{"formula": "hafnium titanium selenide (HfTiSe4)", "case": "2D sheet", "xc": "LDA", "remark": "doubtful", "density of states within about 0.2 eV of the Fermi level [states/eV per atom]": 0.183}
{"formula": "CsCu2Br3", "sg": "Cmcm", "case": "on the lattice of CsCu2Cl3", "xc": "WC", "remark": "doubtful: it relaxed to a cell whose proportions differ from the given one's by over 8%", "hole mass (harmonic mean over directions) [m_e]": 1.145}